## SrCaNiWO6 (Pc, #7)
r2SCAN+U and HSE06 results
remark: signs depend on the cell's orientation
piezoelectric coefficient e11: -0.33 C/m²
piezoelectric coefficient e12: -0.03 C/m²
piezoelectric coefficient e13: 0.19 C/m²
piezoelectric coefficient e15: 0.12 C/m²
piezoelectric coefficient e24: -0.24 C/m²
piezoelectric coefficient e26: -0.05 C/m²